ScNbGe (I4/mmm); r²SCAN; mean density of states in a window of roughly ±0.4 eV centred on E_F 0.813 states/eV per atom
CuMnSeTe (Cm), neutral Mn-on-Cu antisite, 32-atom cell; GGA-PBEsol; mean density of states in a window of roughly ±0.4 eV centred on E_F 0.499 states/eV per atom; spin polarization P close to the Fermi level 5.53 %; total spin magnetic moment of the cell 3.37 μ_B; highest spin moment of any atom 3.904 μ_B
LaMo2Si2C (P4/mmm); OFR2; mean density of states in a window of roughly ±0.4 eV centred on E_F 0.504 states/eV per atom
HfPd5Si (Cmmm, no. 65); GGA-PBEsol; mean density of states in a window of roughly ±0.4 eV centred on E_F 0.253 states/eV per atom
HfRh2Ga (P4/mmm), neutral Hf vacancy, 32-atom cell; HSE; mean density of states in a window of roughly ±0.4 eV centred on E_F 0.245 states/eV per atom
Rh6CrReAs8 (Cm, no. 8); GGA-PBEsol; mean density of states in a window of roughly ±0.4 eV centred on E_F 0.433 states/eV per atom; spin polarization P close to the Fermi level -2.40 %; highest spin moment of any atom 1.463 μ_B; mixing enthalpy with respect to Pm Rh3ReAs4 and Pm Rh3CrAs4 -4.270 meV atom⁻¹
Sr2Zn5Ge3 (Cmm2, no. 35); r2SCAN+SOC; mean density of states in a window of roughly ±0.4 eV centred on E_F 0.238 states/eV per atom
Mg4In2N (I4_1/amd, no. 141); HSE; mean density of states in a window of roughly ±0.4 eV centred on E_F 0.130 states/eV per atom
Zr5Pb3Se (P6_3/mcm, no. 193), point defect V_Se^{0}, 36 atoms/cell; DFT-LDA; mean density of states in a window of roughly ±0.4 eV centred on E_F 0.562 states/eV per atom
HfZrNb2N4 (P3m1, no. 156); HSE; mean density of states in a window of roughly ±0.4 eV centred on E_F 0.183 states/eV per atom
NiNb2S4Se2, point defect Te_S (next to 3 Nb) in a sheet, substitution level 1/12; HSE; mean density of states in a window of roughly ±0.4 eV centred on E_F 0.130 states/eV per atom
YRu6P4 (P-6m2, no. 187), point defect V_P^{0} (9-fold site), 33 atoms/cell; MS0; mean density of states in a window of roughly ±0.4 eV centred on E_F 0.634 states/eV per atom
UOs3B2 (P6/mmm, no. 191), point defect V_Os^{0}, 36 atoms/cell; r²SCAN; mean density of states in a window of roughly ±0.4 eV centred on E_F 0.572 states/eV per atom; spin polarization P close to the Fermi level 25.52 %; total spin magnetic moment of the cell 7.416 μ_B; highest spin moment of any atom 1.544 μ_B
Ti2TaGe6 (C222, no. 21); HSE; mean density of states in a window of roughly ±0.4 eV centred on E_F 0.263 states/eV per atom
RhAl2 (P-62m, no. 189), point defect Pd_Rh (site 1 of 2), Pd doping level: 5.56%; HSE; mean density of states in a window of roughly ±0.4 eV centred on E_F 0.231 states/eV per atom
In3Al5P6Sb2 (Cm, no. 8), point defect V_Sb^{0} (next to 4 Al), 48 atoms/cell; r2SCAN+SOC; mean density of states in a window of roughly ±0.4 eV centred on E_F 0.065 states/eV per atom
B11 TiAu (P4/nmm, no. 129), point defect In_Ti, substitution level 1/16; r²SCAN; mean density of states in a window of roughly ±0.4 eV centred on E_F 0.588 states/eV per atom
Ba5V5O14 (P-3m1, no. 164); GGA-PBEsol; mean density of states in a window of roughly ±0.4 eV centred on E_F 0.386 states/eV per atom; spin polarization P close to the Fermi level 51.67 %; highest spin moment of any atom 1.380 μ_B
CoPdAs6 (C2/m, no. 12), point defect P_As (site 3 of 4), substitution level 1/24; r²SCAN; mean density of states in a window of roughly ±0.4 eV centred on E_F 0.382 states/eV per atom
Ti2Ni2Ga (P4/mbm, no. 127), point defect Ga_Ti^{0}, 30 atoms/cell; HSE; mean density of states in a window of roughly ±0.4 eV centred on E_F 0.428 states/eV per atom
CaLaAgSi3 (Fmmm), neutral Si interstitial, 24-atom cell; N12; mean density of states in a window of roughly ±0.4 eV centred on E_F 0.395 states/eV per atom
Ti2ZnSb3 (P-4m2, no. 115), point defect Cd_Zn, substitution level 1/4; GGA-PBEsol; mean density of states in a window of roughly ±0.4 eV centred on E_F 0.645 states/eV per atom
Hf4S3Se3Te2 (Cm, no. 8), point defect P_Se (site 2 of 3), substitution level 1/6; OFR2; mean density of states in a window of roughly ±0.4 eV centred on E_F 0.171 states/eV per atom
Mo3Al8 (C2/m, no. 12), point defect Au_Mo (11-fold site), Au doping level: 16.7%; WC; mean density of states in a window of roughly ±0.4 eV centred on E_F 0.324 states/eV per atom
MgAg12Sn3 (P4/mmm, no. 123), point defect V_Ag^{0} (site 4 of 5), 32 atoms/cell; GGA-PBEsol; mean density of states in a window of roughly ±0.4 eV centred on E_F 0.322 states/eV per atom
Nb5Si3 (P63/mcm); WC; mean density of states in a window of roughly ±0.4 eV centred on E_F 0.719 states/eV per atom
nickel diphosphide (NiP2) (Pnnm, no. 58), point defect Co_Ni, substitution level 1/8; HSE; mean density of states in a window of roughly ±0.4 eV centred on E_F 0.108 states/eV per atom
RuNiSi (P3m1, no. 156), point defect Pt_Ru (next to 5 Ni, 3 Ru and 6 Si), Pt doping level: 16.7%; optPBE-vdW; mean density of states in a window of roughly ±0.4 eV centred on E_F 0.595 states/eV per atom
Ir3Co4Ag (P2/m, no. 10); r²SCAN; mean density of states in a window of roughly ±0.4 eV centred on E_F 0.905 states/eV per atom; spin polarization P close to the Fermi level -55.27 %; highest spin moment of any atom 2.147 μ_B
GdRu4Sn6 (I-42m, no. 121), point defect Sb_Sn (site 1 of 2), Sb doping level: 16.7%; r²SCAN (remark: doubtful: the average over energy may be far from the value at the Fermi level itself, and can even change the other way); mean density of states in a window of roughly ±0.4 eV centred on E_F 0.216 states/eV per atom
Ru3Pd2Ni3Ge8 (Pm, no. 6), point defect Ge_Ni^{0} (site 2 of 3), 32 atoms/cell; r2SCAN+rVV10; mean density of states in a window of roughly ±0.4 eV centred on E_F 0.352 states/eV per atom
Cr3GaC (Cmcm, no. 63); r²SCAN (remark: doubtful); mean density of states in a window of roughly ±0.4 eV centred on E_F 0.591 states/eV per atom; spin polarization P close to the Fermi level 5.11 %; highest spin moment of any atom 2.019 μ_B